DFT results

compound	system	theory	remark	quadrupole coupling eQVzz/h of ²⁵Mg [MHz]	net spin on the atom (in its Voronoi cell) [electrons]
MgO	Ti_{Mg} center, charge +1, spin 1/2, about D4h symmetry, nucleus: Mg with 6 O at 2.08 to 2.13 Å, 3.0 Å from the atom with the most spin, mean of 4 alike	HSE06 hybrid DFT	-	-0.85	0.002
corundum (Al2O3)	Mg_{Al}-F_{O} pair, charge +1, spin 1/2, about C1 symmetry, nucleus: Mg with 1 F at 1.93 Å and 5 O at 1.93 to 2.22 Å, part of the defect, 2.22 Å from the atom with the most spin	r2SCAN on HSE06 geometries	HSE06, which gave the structure, may spread the hole too far	15.8	0.004